First-principles data

KLiTlSb (R3m), (11-20) surface, 7.1 Å film
functional: PET-OMAD-S (machine-learned potential)
surface energy γ: 0.36 J/m^2

B1 Pt2 Rh4 Sc2(101) surface (I4/mmm), film 13.8 angstroms in thickness
functional: HSE
remark: doubtful: it includes the strain energy of another functional's geometry
surface energy γ: 2.21 J/m^2

F5 Na1 O1 Rb2 Zr1(100) surface (I4mm), film 12.3 angstroms in thickness
functional: GAM
remark: doubtful: it includes the strain energy of another functional's geometry
surface energy γ: 0.34 J/m^2

GdAgSi (P-62m), (10-10) surface, 12.1 Å film
functional: HSE
remark: doubtful: it includes the strain energy of another functional's geometry
surface energy γ: 1.47 J/m^2

Sb1 Y2(100) surface (P4/nmm), film 11.0 angstroms in thickness
functional: r2SCAN+SOC
remark: doubtful: it includes the strain energy of another functional's geometry
surface energy γ: 1.02 J/m^2

Ga5NPAs3 (Cm), (010) surface, 5.7 Å film
functional: r2SCAN+D3(BJ)+SOC
remark: doubtful: it includes the strain energy of another functional's geometry
surface energy γ: 0.91 J/m^2

Ga1 Ge2 Hf3 Ir3(10-10) surface (P-62m), film 22.5 angstroms in thickness
functional: GGA-PBEsol
surface energy γ: 2.65 J/m^2

Li2 Se2 Sr1(11-20) surface (P-3m1), film 12.9 angstroms in thickness
functional: LDA
remark: doubtful: it includes the strain energy of another functional's geometry
surface energy γ: 0.65 J/m^2

Ni3Sn-type La3Al (P63/mmc), (0001) surface, 13.4 Å film
functional: r²SCAN
surface energy γ: 0.85 J/m^2

Ge2 Mg1 Sr1 Zn2(11-20) surface (P-3m1), film 8.6 angstroms in thickness
functional: GAM
remark: doubtful: it includes the strain energy of another functional's geometry
surface energy γ: 0.44 J/m^2

Nb1 Ru1 Ta2(110) surface (Fm-3m), film 9.0 angstroms in thickness
functional: HISS+SOC
remark: doubtful: it includes the strain energy of another functional's geometry
surface energy γ: 2.89 J/m^2

Ba1 Ni1 O2(100) surface (Cmcm), film 8.4 angstroms in thickness
functional: r²SCAN
surface energy γ: 1.37 J/m^2

Al6 Au3 Co1(11-20) surface (P3m1), film 4.2 angstroms in thickness
functional: BEEF-vdW
remark: doubtful: it includes the strain energy of another functional's geometry
surface energy γ: 1.09 J/m^2

Au1 Nb8(100) surface (I4/mmm), film 19.3 angstroms in thickness
functional: r2SCAN+SOC
remark: doubtful: it includes the strain energy of another functional's geometry
surface energy γ: 2.93 J/m^2

Hg3 S1 Te2(100) surface (Cmc2_1), film 6.7 angstroms in thickness
functional: Stillinger-Weber (force field)
surface energy γ: 0.45 J/m^2

Ca2MgS3 (Immm), (001) surface, 11.6 Å film
functional: WC
surface energy γ: 1.02 J/m^2

Sb1 Si1 Ti1(100) surface (P4/nmm), film 10.8 angstroms in thickness
functional: WC
remark: doubtful: it includes the strain energy of another functional's geometry
surface energy γ: 1.59 J/m^2

K3 S4 W1(001) surface (I-43m), film 7.6 angstroms in thickness
functional: HSE
remark: doubtful: it includes the strain energy of another functional's geometry
surface energy γ: 0.21 J/m^2

TaW4Ir5 (P4/mmm), (110) surface, 7.8 Å film
functional: PET-OMat-S (machine-learned potential)
surface energy γ: 3.17 J/m^2

In (P63/m), (0001) surface, 9.8 Å film
functional: GGA-PBEsol
surface energy γ: 0.45 J/m^2
experiment: In (I4/mmm): mean surface energy 0.63 J/m² (generally measured just below the melting point)

LaAgInGa (F-43m), (110) surface, 7.5 Å film
functional: r2SCAN+rVV10
surface energy γ: 0.95 J/m^2

Cu1 Nb1 Pt1(11-20) surface (P-6m2), film 4.3 angstroms in thickness
functional: r²SCAN
surface energy γ: 2.14 J/m^2

rhombohedral lanthanum cobalt manganite(11-20) surface, film 10.9 angstroms in thickness
functional: r2SCAN+rVV10
remark: doubtful: it includes the strain energy of another functional's geometry
surface energy γ: 1.29 J/m^2

S5 Se1 Sr6(010) surface (C2/m), film 12.7 angstroms in thickness
functional: HSE
surface energy γ: 0.88 J/m^2

Ni3 Si4(001) surface (C2/m), film 13.5 angstroms in thickness
functional: MS-PBEl
remark: doubtful: it includes the strain energy of another functional's geometry
surface energy γ: 1.72 J/m^2

AcZnPO (P4/nmm), (100) surface, 6.1 Å film
functional: PBEsol+U
remark: doubtful: it includes the strain energy of another functional's geometry
surface energy γ: 1.02 J/m^2

Ni8 Ta5(10-11) surface (R-3m), film 8.1 angstroms in thickness
functional: GGA-PBEsol
surface energy γ: 2.79 J/m^2

Cd1 Mg5 S6(010) surface (C2/m), film 16.6 angstroms in thickness
functional: SevenNet-l3i5 (machine-learned potential)
surface energy γ: 0.83 J/m^2

gadolinium oxytelluride(101) surface (I4/mmm), film 3.7 angstroms in thickness
functional: GGA-PBEsol
surface energy γ: 0.82 J/m^2

Ba1 Ge2 Ni1 Ru1(100) surface (I-4m2), film 4.0 angstroms in thickness
functional: LDA
remark: doubtful: it includes the strain energy of another functional's geometry
surface energy γ: 1.46 J/m^2

Bi1 Ir1 Se1(100) surface (P2_1/c), film 12.7 angstroms in thickness
functional: BEEF-vdW
remark: doubtful: it includes the strain energy of another functional's geometry
surface energy γ: 0.74 J/m^2

Ag2HgGeSeTe3 (Cm), (010) surface, 13.3 Å film
functional: GGA-PBEsol
surface energy γ: 0.36 J/m^2